r2SCAN + T-matrix and Boltzmann transport run on indium gallium zinc oxide (R3m), vacant O lattice site, ordered model, (1 Ga + 3 Zn)-coordinated O site, charge +2, no free-carrier scattering, 1e20 defects/cm³, 300 K, relaxation-time approximation (remark: this method missed its lab check on dopants that give free carriers; the defect's scattering is probably a little low; the real, disordered material conducts heat much less well; a lower structure may have been missed; this charge state may not be the stable one) finished: phonon frequency at 50% cumulative lattice thermal conductivity = 1.3 THz, phonon mean free path (MFP) at which cumulative κ reaches 50% of the total = 260 nm